At the GGA-PBEsol level, a lone Nb adatom on stepped Ti(0001) at the B step (triangular microfacet) (remark: the same calculation in r2SCAN+rVV10 missed its lab check on barriers; the adatom is metastable, as it's lower once it enters or rearranges the surface) shows a barrier for descending the step by a hop, from its upper edge of 1.330 eV and a barrier for descending the step by exchange, from its upper edge of 0.136 eV. At the GGA-PBEsol level, a single Mn adatom at a densely packed step edge of V(110) (remark: the same calculation in r2SCAN+rVV10 missed its lab check on barriers; a lower route may have been missed; the program warned about an electronic state; functionals disagree on its spin) shows a barrier for descending the step by a hop, from its upper edge of 1.221 eV.